{"compound": "[Cu(C10H13N2O8)]- (solvent: water)", "system": "distorted octahedral, doublet, ligand bound by 2 amine N and 4 carboxyl O, protonated at carboxyl O; ligand, in any protonation state: ethylenediaminetetraacetate", "method": "B3LYP-D4/C-PCM with no outer waters", "minimum Cu–O_carboxyl bond distance [angstrom]": 1.991, "longest Cu–O(carboxyl) bond length [angstrom]": 2.497, "shortest Cu–N bond length to the ligand's amine N donors [angstrom]": 2.044, "longest Cu–N_amine bond length [angstrom]": 2.088}